DFT results

Hf2ZrSnS8 (C2/m) was studied in r2SCAN+D3(BJ), where its directionally averaged hole effective mass (harmonic mean) equals 0.844 m_e and its configurational energy (P2 ordering taken as zero) equals 0.029 meV atom⁻¹. Within DFT (r2SCAN), BeCd4S5 (I-4) (+2.25% biaxial strain in the (001) plane, other dimensions held) is found to have a directionally averaged hole effective mass (harmonic mean) of 0.464 m_e, an E_strained − E_unstrained of 8.796 meV atom⁻¹ and an average in-plane stress (σxx + σyy)/2 (tensile > 0) of 2.905 GPa. Within r2SCAN+rVV10, C7H8N4Te (P21) (remark: doubtful) is found to have a directionally averaged hole effective mass (harmonic mean) of 4.535 m_e. Within rev-vdW-DF2, InSiS3 (P-31m) is found to have a directionally averaged hole effective mass (harmonic mean) of 1.386 m_e. C3H9ClSn (P21/m) was studied in TM (remark: doubtful), where its directionally averaged hole effective mass (harmonic mean) equals 3.615 m_e. SnS2 (Fd-3m) (at 2 GPa) was studied in DFT (PBEsol), where its directionally averaged hole effective mass (harmonic mean) equals 0.731 m_e. KH2PO3Te (Cm) was studied in DFT (PBEsol) (remark: doubtful), where its directionally averaged hole effective mass (harmonic mean) equals 1.632 m_e. C4H6Cl10Si4 (P-1) (at 8 GPa) was studied in rVV10 (remark: doubtful), where its directionally averaged hole effective mass (harmonic mean) equals 1.518 m_e. Within rVV10, Kr (Im-3m) (remark: doubtful) is found to have a directionally averaged hole effective mass (harmonic mean) of 1.646 m_e. C4F6 (R-3m) (at 1.5 GPa) was studied in HSE06+D3 (remark: doubtful), where its directionally averaged hole effective mass (harmonic mean) equals 7.906 m_e. Within DFT (r2SCAN), SrMg2Nb2O8 (R3m) is found to have a directionally averaged hole effective mass (harmonic mean) of 2.129 m_e. Within hybrid DFT (HSE06), BeHgSiSe4 (I-4) (remark: doubtful) is found to have a directionally averaged hole effective mass (harmonic mean) of 0.360 m_e.